First-principles data

orthorhombic magnesium zinc oxide MgZn2O3 (space group Imm2), Ga substitutional on Zn, 1 in 10 | GGA-PBE | substitution energy -0.09 eV